Simulation summary

| crystal | system | method | remark | reaction energy (each species adsorbed separately) [eV] |
|---|---|---|---|---|
| the reaction Ru(PhEt)(chd)* + O* → Ru(PhEt)* + cyclo[CH(O)CH2CH2CHCHCH]* on Ru(0001) | PhEt: ethylbenzene, chd: 1,3-cyclohexadiene | optB88-vdW//rev-vdW-DF2 | this method puts whole depositions too far uphill | -1.49 |